Computed values

CH$_3$CHCHC(CH$_3$)O on Mo(110) by detailed balance with unit sticking on rev-vdW-DF2 (remark: this method missed its lab check on binding energies) => log10 of the desorption rate constant in s⁻¹ at 200 °C -13.4, log10 of the desorption rate constant in s⁻¹ at 300 °C -7.6, log10 of the desorption rate constant in s⁻¹ at 400 °C -3.6
CH$_2$NH on Ru(0001) by detailed balance with unit sticking on RPBE//rev-vdW-DF2 (remark: the same calculation in rev-vdW-DF2 missed its lab check on binding energies) => log10 of the desorption rate constant in s⁻¹ at 200 °C 7.1, log10 of the desorption rate constant in s⁻¹ at 300 °C 8.9, log10 of the desorption rate constant in s⁻¹ at 400 °C 10.2